Computed values

| Crystal | Symmetry | Case | Method | Remark | a_iso(²⁷Al) [MHz] | Axial hyperfine coupling constant b of ²⁷Al with A∥ = a + 2b [MHz] |
|---|---|---|---|---|---|---|
| wurtzite aluminum nitride | P6₃mc, #186 | Hᵢ, charge 0, spin 1/2, about C3v symmetry, nucleus: Al with 4 N at 1.89 to 1.92 Å and 1 H at 1.97 Å, 1.97 Å from the atom with the most spin, mean of 3 alike | HSE06 | this charge is never the stable one; the isotropic part lacks core polarization | -12.9 | 1.39 |
| α-Al2O3 | R-3c | Ge on Al's site, charge 0, spin 1/2, about C3 symmetry, nucleus: Al with 6 O at 1.86 to 1.97 Å, 2.75 Å from the atom with the most spin | HSE06 | this charge is never the stable one; the isotropic part lacks core polarization | -3.00 | 0.58 |